Ag2(NO3)I (P212121)
functional: DFT-r2SCAN
net spin moment: 0.00 μ_B/atom

La4AgO7 (C2/m)
functional: DFT-HSE06
ΔH_f: -2.92 eV/atom

Bi2SnSe4 (R-3m)
functional: r²SCAN+rVV10
theoretical minimum direct band gap: 0.57 eV

tetragonal Heusler Rh2MnSb
functional: DFT-r2SCAN
B_0: 183 GPa